Ca₄Bi₂O₉ (calcium bismuth oxide) (P-3c1, No. 165), partner: Ag(111), face: (1 0 0) by r²SCAN+rVV10 -> work of adhesion to Ag(111) (r2SCAN+rVV10) 0.94 J m⁻², adhesion-to-cohesion ratio for contact with silver (111) at the r²SCAN-rVV10 level 0.40, γ_int with Ag(111) (r²SCAN+rVV10) 1.54 J m⁻²